Simulation summary

Formula  Space group  System  Functional  Remark  Result  observed
TlCo3O6  C2/m  -  r²SCAN  -  volume 11.3 Å³/atom  -
PaPt2In  P21/m  interstitial He  r²SCAN  -  binding energy of one added He atom -2.12 eV; volume that one added He atom takes up 12.2 Å³; change of the cell's net moment with one He atom added 0.00 μB  -
Ca15Ge8SiO32  P1  -  r²SCAN  -  calculated band gap 3.08 eV  -
KTa14Nb8Bi4  P4/mmm  -  r²SCAN  -  shear modulus 29 GPa; Young's modulus 77 GPa  -
YAsS  Pnma  -  r²SCAN  -  volume 20.8 Å³/atom  -
(01-18)-oriented Ca3HfP2Se2 surface  R-3m  slab: large  the study of adsorption in HSE06+D4 (starting from r²SCAN+rVV10's structures)  -  adsorption energy of H2O by HSE06+D4 -0.83 eV  -
Cs2Ba2SrO4  P-3m1  -  r²SCAN+rVV10  -  shear modulus 14 GPa; Young's modulus 38 GPa  -
Cu5InSi2Se8  P1  -  HSEsol  -  volume 21.2 Å³/atom  -
Sr3Al2O6  I4/mmm  -  HSE  -  calculated least direct gap 3.87 eV  Sr3Al2O6 (Pa-3): band gap = 6.3 eV
(120)-oriented Ca3SiO surface  Pnma  -  r²SCAN+rVV10  -  surface energy 1.13 J/m2  -
NaZr3O2N2  R-3m  -  r²SCAN  -  density 6.08 g/cm³; energy above competing phases 43 meV/atom; cohesive energy 6.53 eV/atom; states at Fermi level 0.31 per eV per atom  -
HfN  P63/mmc  no spin  r²SCAN  -  density 13.55 g/cm³; cohesive energy 7.34 eV/atom; states at Fermi level 0.167 per eV per atom  HfN (Fm-3m): density = 14 g/cm³; HfN (NaCl type, Fm-3m): cohesive energy = 8.03 eV per atom
MnSb2  I4/mcm  -  r²SCAN  -  density 7.39 g/cm³; energy above competing phases 158 meV/atom; cohesive energy 2.76 eV/atom; states at Fermi level 0.42 per eV per atom  -
Pd2W2Mo3N3  P3m1  -  r²SCAN  -  volume 12.2 Å³/atom  -
Zr5Cd4PbB8  P3m1  -  r²SCAN  -  net moment 0.00 μB/atom  -
La2Pb5Sn3  P4/mmm  -  r²SCAN  -  energy of formation -0.43 eV/atom  -
ZrCuSb2  Pmmn  -  r²SCAN  -  shear modulus 43 GPa; Young's modulus 113 GPa  -
(010)-oriented Cs2LiAlAs2 surface  Ibam  -  r²SCAN+rVV10  -  semilocal ionisation energy 1.51 eV; semilocal electron affinity -0.15 eV  -
TlPa3O8  R-3m  -  r²SCAN+rVV10  -  bulk modulus 119 GPa  -
(01-11)-oriented Tl2WO4 surface  P-3m1  -  r²SCAN+rVV10  perhaps lowered by a distortion  surface energy 0.26 J/m2  -
Zn5O4F2  Cm  -  r²SCAN  -  net moment 0.00 μB/atom  -
GeSi9  I-4  -  HSE  -  calculated band gap 1.12 eV  -
YCuOTe  P4/nmm  -  HSE  -  calculated least direct gap 2.71 eV; calculated band gap with spin-orbit coupling 1.91 eV; density 6.58 g/cm³; energy above competing phases 15 meV/atom  -
K2H6C3(HCO3)2  C2/c  -  r²SCAN+rVV10  -  density 1.84 g/cm³; energy above competing phases 58 meV/atom; cohesive energy 4.63 eV/atom  -
RbY5Te14  C2/c  -  r²SCAN+rVV10  -  energy of formation -1.18 eV/atom  -
BaW4B4  I-42m  -  r²SCAN  -  density 9.69 g/cm³; energy above competing phases 258 meV/atom; cohesive energy 6.60 eV/atom; states at Fermi level 0.22 per eV per atom  -
antifluorite Ca2Si  -  -  a fit to the RPA's screening (on r²SCAN's bands)  -  inverse range of the screening 1.12 Å⁻¹  -
NiZnAs  P-42m  -  r²SCAN  -  calculated band gap 0.00 eV  -
Ti2Nb4N3Cl5F  Cm  scheme: MBD-FI, parts: layers  HSE06+MBD-FI (on r²SCAN+D4's structures)  -  exfoliation energy in HSE06+MBD-FI 13.7 meV/Å²  -
CsInB2N2  P-6m2  -  r²SCAN+rVV10  -  energy of formation -0.96 eV/atom  -
IrGa4Ge  I4/mcm  -  a learned potential, on a structure that the potential relaxed and DFT didn't  -  volume by a learned potential, on a structure that it relaxed and DFT didn't 16.84 Å³ per atom; formation energy by a learned potential, on a structure that it relaxed and DFT didn't -0.216 eV per atom; energy above rivals by a learned potential, on a structure that it relaxed and DFT didn't 102 meV per atom  -
Li2Mg30Zn8O39  Cmmm  -  r²SCAN  -  bulk modulus 161 GPa  -